* Ti3SiC [Pnma], (001) surface, 17.6 Å film: N12 work function 3.66 eV
* triclinic CaGe2O5, point defect Ba_Ca, sublattice concentration 1/4: PET-OMAD-S (machine-learned potential) ΔE_sub 1.16 eV
* VCsCl6 [C2/m, no. 12], (010)-oriented surface, film 10.3 angstroms in thickness: WC ionization potential (IP) 6.87 eV
* CaCo2P2 [P3221], Ru substituting for Co (site 2 of 2), 1 in 12: DFT (r2SCAN) ΔE_sub 0.05 eV